Simulation summary

r2SCAN molecular dynamics run on initially bare monoclinic HfO2(-111), then modified (added HBr: 0.8 per nm²), recoil ejection of OH from the surface, kick along the outward normal to the group OH as a whole, which has 2 O-Hf bonds to the surface and whose O lies 1.11 Å below the highest atom, 1.31 nm² cell at 0 K, one trajectory after a recoil of 7.527 eV finished: OH restoring force (t = 5.97 fs) = 3.45 eV/Å, OH restoring force (t = 12.69 fs) = 3.41 eV/Å, OH restoring force (t = 20.54 fs) = 2.51 eV/Å, OH restoring force (t = 29.46 fs) = 1.76 eV/Å, OH restoring force (t = 41.46 fs) = 0.87 eV/Å, OH restoring force (t = 54.62 fs) = 0.56 eV/Å